compound & system & method & remark & transition level above valence band of amorphous La2O3 (+1/0) [eV] & transition level above valence band of amorphous La2O3 (0/-1) [eV] \\
\hline
an O vacancy with added Cl near the interface of amorphous La2O3 on amorphous SiO2 & 0.5 Å into the amorphous La2O3 from interface 1 & TASK & one site in one model; a metastable level in HSE06; includes a wider rearrangement of the stack; its depth differs with its charge; the same calculation in HSE06 missed its lab check & 2.61 & 2.67 \\